{"compound": "rutile (TiO₂)", "system": "point defect Tc_Ti, charge -2, spin 3/2, about Cs symmetry, nucleus: Tc with 6 O at 1.97 to 2.06 Å, part of the defect and with the most spin", "method": "HSE06", "remark": "transition-metal guests' couplings missed their lab check; this charge is never the stable one; the orbital term is left out, and may be large", "principal ⁹⁹Tc hyperfine value (smallest in size) [MHz]": -163, "principal ⁹⁹Tc hyperfine value (middle in size) [MHz]": -282, "principal ⁹⁹Tc hyperfine value (largest in size) [MHz]": -288, "core-polarization part of the isotropic ⁹⁹Tc hyperfine coupling [MHz]": -54.1}